Simulation summary

amorphous SiO2 terminated with 2.1 OSiMe3 and 2.1 OH per nm², Hf atom (bonded to 4 Cl, and to 2 O of the surface) of intact adsorbed HfCl4, surface coverage 0.69 nm⁻² / HSE06 ΔSCF on r2SCAN+rVV10 geometries (remark: its lab check passed, but had no case like this; one small patch, and a learned potential made the glass; the surface is metastable, as it has a lower form; its calibration, in a metal, may not carry over; less sure for a transition metal in a compound) / core-level Hf 4f7/2 binding energy (from the vacuum level of the adsorbate-free surface, calibrated to one measured line) 22.17 eV
the reaction MoO2I2* → MoOI2* + O* on Mo(110) precovered with 5.3 I per nm², 1.12 nm² cell / r2SCAN+rVV10//rev-vdW-DF2 (remark: the same calculation in rev-vdW-DF2 missed its lab check on clean surfaces' barriers; the layer rearranges into a higher form than its reference, and a lower one may exist; the barrier may be too high, as the path starts above the reactants' lowest state) / activation barrier from the adsorbed reactant 1.08 eV
an O vacancy near the interface of GeO2 on Ge(001), 0.6 Å into the amorphous GeO2 from interface 1, total charge 0, reaction: among the atoms of Ge-Ge + NH3, a step that breaks N-H and forms Ge-H / RPBE (remark: one path at one site in one model; a more direct path may be much lower; an end point may not be fully relaxed; the path dips below its start; not checked against measurements) / forward barrier 0.42 eV
Hf0.5Zr0.5O2/SiO2/(001) Si heterostructure, Si atom (bonded to 4 O at 1.57 to 1.70 Å; 3.5 Å from the defect's centre; 0.9 Å into the amorphous Hf0.5Zr0.5O2 from the SiO2/Hf0.5Zr0.5O2 interface nearest the channel's lower face) at an O vacancy (charge +2; 2.3 Å into the amorphous SiO2 from the SiO2/Hf0.5Zr0.5O2 interface nearest the channel's lower face) in a stack / HSE06 hybrid DFT (remark: one small model of the interface; includes a wider rearrangement of the stack; atoms move off their sites) / intrinsic-atomic-orbital (IAO) charge of Si (ground state) 1.73 e
amorphous HfO2 with 6.7 OH per nm², C atom (in C6H17HfN2O; bonded to 2 H, N and C; 2.5 Å above the adsorbate-free surface's top heavy atom) of the adsorbed product of the step O-Hf(NEtMe)3* + H2O → O-Hf(NEtMe)2(OH)* + HNEtMe (earlier: Hf(NEtMe)4 binds at O-H and loses NEtMe as HNEtMe), coverage 0.84 per nm² / r2SCAN ΔSCF on r2SCAN+rVV10 geometries (remark: not checked against measurements; one small patch, and a learned potential made the glass; the product may have lower forms) / core-level C 1s binding-energy shift (relative to C bonded to 2 H, N and C in gaseous Hf(NEtMe)4) -1.08 eV / initial-state part of the C 1s shift (relative to C bonded to 2 H, N and C in gaseous Hf(NEtMe)4) -0.36 eV / final-state (screening) part of the C 1s shift (relative to C bonded to 2 H, N and C in gaseous Hf(NEtMe)4) -0.72 eV
4H-SiC, Os_{Si} center, 4H polytype, charge +2, spin 1, on the quasi-cubic site of Si, about C3v symmetry, nucleus: Os with 4 C at 1.94 Å, part of the defect and with the most spin / DD-PBE0 on HSE06 geometries (remark: transition-metal guests' couplings missed their lab check; the orbital term is left out, and may be large; the isotropic part lacks core polarization) / axial ¹⁸⁹Os hyperfine coupling b (A∥ = a + 2b) 4.43 MHz
In-Ga-O in the amorphous phase (In:Ga at. ratio 1:1), O atom (bonded to 3 In; 3.07 Å from the defect) at an O vacancy with one H 3.3 Å away (charge -1; as H on metal; the missing O was bonded to 1 In and 2 Ga; the metals nearest to the vacant site are In at 1.5 Å, Ga at 1.7 Å, Ga at 2.7 Å, Ga at 3.5 Å and In at 3.7 Å) / LAK on r2SCAN geometries (remark: such values missed their lab check; a learned potential made the glass; metals trap two of the electrons, and in HSE06 such forms are almost never as stable as charge +1) / quadrupole coupling C_Q of ¹⁷O 4.70 MHz
2H-AlN, (Zr_{Al}–Hf_{Al}) defect complex, energetically preferred configuration in each charge state / HSE06 hybrid DFT (remark: not checked against measurements) / transition level above valence band (0/-1) 4.90 eV / pressure coefficient of the transition level's height above the valence band (0/-1) 6 meV/GPa / pressure coefficient of the transition level's depth below the conduction band (0/-1) 38 meV/GPa
O vacancy near the SiO2/Si0.5Ge0.5(001) interface, with Si0.5Ge0.5 strained to Si, 0.9 Å into the Si0.5Ge0.5 from interface 1, total charge 0, reaction: Si-Si + HCl → Si-Cl + H-Si / r2SCAN + transition-state theory with a kT/h prefactor (remark: one path at one site in one model; not checked against measurements) / log10 of the zero-point-corrected forward rate per second (at 125 °C) 7.8 / log10 of the zero-point-corrected forward rate per second (at 400 °C) 10.1 / log10 of the zero-point-corrected reverse rate per second (at 125 °C) -8.8 / log10 of the zero-point-corrected reverse rate per second (at 400 °C) 0.3
the reaction SiBrI* → SiBr* + I* on Mo/Si-terminated tetragonal MoSi2(110) / harmonic transition-state theory on optB88-vdW//rev-vdW-DF2 (remark: the same calculation in rev-vdW-DF2 missed its lab check on barriers; no saddle, as the path falls straight to the products) / log10 of the forward rate constant in s⁻¹ (200 °C) 11.7 / log10 of the forward rate constant in s⁻¹ (300 °C) 11.8 / log10 of the forward rate constant in s⁻¹ (400 °C) 12.0 / log10 of the backward rate constant in s⁻¹ (300 °C, per site at unit coverages) 10.7
the gas-phase protolysis Ti(CH3)Cl3 + HN(CH3)2 → Ti(N(CH3)2)(CH3)Cl2 + HCl / r2SCAN-D4//ωB97X-D3(BJ) (remark: the same calculation in ωB97M-V missed its lab check on activation energies; the saddle lies below the separated products) / activation enthalpy at 298 K (from separated reactants, singlet path) 37.7 kJ/mol
bare AlSb(110), reaction PH3(g) → PH2* + H* (dissociative adsorption; PH2 goes to the Al atom and H to the Sb atom) at two bonded surface atoms (bare Al and bare Sb), lateral cell area of 1.61 nm² / RPBE//r2SCAN+rVV10 (remark: not checked against measurements) / adsorption energy before reaction (negative if bound) -0.43 eV / reaction energy (from the separated reactants to the product) 0.27 eV / reaction energy (from the separated reactants to the product, at the best site found) -0.06 eV
amorphous Ga-Zn oxide (Ga:Zn = 1:2), Zn atom (bonded to 4 O at 1.90 to 2.20 Å), defect-free, quenched sample 3 / r2SCAN meta-GGA (remark: such values missed their lab check; a learned potential made the glass) / quadrupole coupling C_Q of ⁶⁷Zn 21.2 MHz / field-gradient asymmetry η 0.66
Ti3SiC2 (P63/mmc), O_{i} center, most stable site, O replaces C and kicks it off its lattice site, O bonded to 6 Ti, displaced C off-lattice, O referenced to O2 gas / r2SCAN meta-GGA (remark: not checked against measurements; the lowest interstitial has a host atom off its site, which may take a high barrier to reach) / solution energy (without zero-point energy) -2.74 eV / solution energy (with zero-point energy) -2.71 eV
(0001) surface of GaN with an F : top-Ga ratio of 3 : 4, ligand transfer F* + SiCl4 → Cl* + SiFCl3, which hands Cl to a top Ga atom (originally bonded to 3 N and 3 F), A = 1.40 nm² per surface cell / ωB97M-V//r2SCAN+rVV10 (remark: not checked against measurements; other bonds change too; the polar slab has an unscreened field) / reaction energy (from the separated reactants to the separated products) -0.84 eV / reaction energy (from the separated reactants to the adsorbed products, before desorption) -1.86 eV / desorption energy of the gaseous product 1.02 eV
H diffusion along the coherent interface of Rh(111) with Ru(0001), surface cell ratio 1:1, misorientation 0°, Ru strain ε1 = -0.6%, ε2 = -0.6% / DFT (PBEsol) (remark: the same calculation in r2SCAN missed its lab check; an idealized interface) / migration barrier of the interstitial H (along [-101]) 0.46 eV / migration barrier of the interstitial H (along [1-21]) 0.46 eV
bare Pt(111), reaction NH3 → NH2* + H* (dissociative adsorption), 1.07 nm² cell / r2SCAN+rVV10 (remark: its electronic state is in doubt) / Bader charge of the reacting N atom at the transition state -0.95 e / Bader charge of the reacting H atom at the transition state 0.17 e
bixbyite In2O3, (H_{i}–Zn_{In}) defect complex, energetically preferred configuration in each charge state / DD-r2SCAN (remark: the supercell may bias an open shell's anisotropy; not checked against measurements) / lowest principal value of the elastic dipole (positive if it expands the crystal) (charge +1, Fermi level at the valence band top) -1.5 eV / middle principal value of the elastic dipole (positive if it expands the crystal) (charge +1, Fermi level at the valence band top) 0.3 eV / highest principal value of the elastic dipole (positive if it expands the crystal) (charge +1, Fermi level at the valence band top) 3.3 eV
In-Ga-O in the amorphous phase (In:Ga at. ratio 1:5), O atom (bonded to 3 Ga; 2.79 Å from the defect) at an O vacancy (charge +2; the missing O was bonded to 2 Ga; nearest metals Ga at 2.7 Å, Ga at 2.7 Å, Ga at 2.9 Å, Ga at 2.9 Å and Ga at 3.4 Å) / LAK on r2SCAN geometries (remark: such values missed their lab check; a learned potential made the glass; includes a lasting rearrangement of the glass) / quadrupole coupling C_Q of ¹⁷O 5.45 MHz
ordered Hf0.5Zr0.5O2 (Pc), (Si_{Hf}–C_{O}) defect complex, polar orthorhombic phase, Hf and Zr in alternate (001) planes, charge +1, spin 1/2, on the O site with 2 Hf and 1 Zr at a mean 2.11 Å, about C1 symmetry, nucleus: Zr with 7 O at 2.09 to 2.26 Å, 3.12 Å from the atom with the most spin / PBEsol on HSE06 geometries (remark: the isotropic part is numerically unsure by about 3 MHz; the isotropic part lacks core polarization) / isotropic ⁹¹Zr hyperfine coupling a -16.4 MHz
(2×1) Si(100) with one hydrogen atom chemisorbed on each atom of the surface dimers, etch step (*Si)2(*SiH)SiH + Br(g) → (*Si)2(*SiH)Si• + HBr(g) (Br• taking H), 1.18 nm² slab model / rev-vdW-DF2//r2SCAN+rVV10 (remark: not checked against measurements; without the halogen atom's spin-orbit coupling) / reaction energy (from the separated reactants to the separated products) -0.52 eV
gaseous In(CH3CH(CH3)O)F2 / ωB97X-D3(BJ) / dipole moment 3.39 D
Rh (Fm-3m), [1-12]-oriented step edge on the (110) face, single-layer height, without reconstruction / r2SCAN+rVV10 on rescaled PBEsol geometries (remark: this method missed its lab check; run without spin, though a magnetic state lies lower; not converged with the slab's thickness or the k-mesh) / step formation energy per length (extrapolated to an isolated step from terraces 4.4 to 13.1 Å wide) 62.1 meV/Å
adsorbate-free Ge(100) with buckled Ge-Ge dimers in a p(2×2) arrangement, Cl atom (in AlCl2; bonded to Al; one of 2 alike) of the adsorbed product of the step AlCl3 → AlCl2* + Cl*, surface coverage 0.78 nm⁻² / PBEsol ΔSCF on r2SCAN+rVV10 geometries (remark: not checked against measurements; the product may have lower forms) / core-level Cl 2p3/2 binding-energy shift (relative to Cl bonded to Al in gaseous AlCl3) -3.28 eV